Simulation summary

| Crystal | Space group | Theory | Strain at the best match to Si(111) that keeps its symmetry [%] | Smallest cell that fits Si(111) within 2% [Å²] | Strain at the best simple match to Si(111) [%] |
|---|---|---|---|---|---|
| ordered Mn3Ge0.5Si0.5 | P-6m2, no. 187 | DFT (r2SCAN) | 15.8 | 167 | 11.5 |